Relaxed structures from a DFT study of an ordered alloy with As on 1 of 16 Si sites in Si (Fd-3m); neutral Si15As cell of symmetry F-43m, in shear on (111) along [11-2]

They can include metastable forms, forms that only their symmetry keeps from distorting, and reference structures, such as a clean host or a free molecule. Many lattices were held, and may come from another functional.

The crystal with its guest (Si15As), relaxed in r2SCAN with the lattice free:
{"group": "F-43m", "cell": {"a": 10.889}, "sites": [["As", "4a", 0, 0, 0], ["Si", "4b", 0, 0, 0.5], ["Si", "16e", 0.1247, 0.1247, 0.3753], ["Si", "16e", 0.1293, 0.1293, 0.8707], ["Si", "24g", 0.0016, 0.25, 0.25]]}
